Simulation summary

Crystal & System & Theory & Remark & Infrared intensity (per cell, summed over both in-plane directions) [km/mol] \\
\hline
low-cristobalite SiO2(101) (single-silanol coverage: 4.9 nm⁻²) & band of the Si-O stretch of OH bonded to Si (mixed with the bend of OH bonded to Si; motion of the slab's own bonds; 5 modes per cell) at the reacting site before the step O-H* + Hf(OEt)4 → O-Hf(OEt)3* + EtOH, 1.6 nm² per periodic cell & GGA-PBEsol & not checked against measurements; rough, from few k-points & 610 \\